alpha-MoSi2 [I4/mmm], (001) surface, 15.7 Å film by WC => work function φ 4.5 eV; vs measured: MoSi2 (I4/mmm): work function = 4.73 eV
HfTi2N3 [I4/mmm], (1 1 0) surface plane, film 4.3 angstroms in thickness by DFT-PBE => work function φ 2.4 eV
HfSn2, (0001)-oriented film, ~13 Å thick, outermost Sn replaced by Pb by DFT-PBEsol => work function φ 4.0 eV
WVS4 [C2/m], sheet, 1 layer by optB88-vdW => work function φ 6.1 eV
W3Ag2 [Fmmm], (0 1 0) surface plane, film 4.4 angstroms in thickness by AM05 => work function φ 4.3 eV
TiVS2, (010)-oriented film, ~12 Å thick, indexed on the ordered crystal's axes, outermost Ti replaced by Cr by rVV10 (remark: doubtful) => work function φ 3.8 eV
PtNi3, (111)-oriented film, ~8 Å thick, outermost Pt replaced by Ge by DFT-PBEsol => work function φ 5.0 eV
Ba2PdO3, (100)-oriented film, ~10 Å thick, outermost Ba replaced by Sr by DFT-r2SCAN => work function φ 2.7 eV
VPtNi [Pmmm], (1 1 0) surface plane, film 8.5 angstroms in thickness by DFT-r2SCAN => work function φ 5.1 eV
ZrSnSe4 [P2/m], 2D form, 3-layer slab by DFT (LDA) => work function φ 6.1 eV
β-brass (CuZn), (1 1 0) surface plane, film 6.2 angstroms in thickness by DFT-PBEsol => work function φ 4.7 eV
NbSSe [R3m], sheet, 1 layer by DFT (LDA) (remark: doubtful) => work function φ 6.0 eV